gaseous AlHBr2⁻, doublet, anion of: dibromohydridoaluminium by ωB97X-D3(BJ) => Hirshfeld charge on the Al atom -0.01 e, Hirshfeld charge on the H atom -0.22 e, Hirshfeld charge on each Br atom -0.39 e, Hirshfeld spin population on the Al atom 0.76, Hirshfeld spin population on the H atom 0.07, Hirshfeld spin population on each Br atom 0.08
β-Si3N4(0001) with 6.0 Si-H and 6.0 NH per nm², reaction N-H* + HfCl4 → N-HfCl3* + HCl, 1.50 nm² cell by ωB97M-V//r2SCAN+rVV10 (remark: not checked against measurements) => reaction energy (from the separated reactants to the separated products) 0.16 eV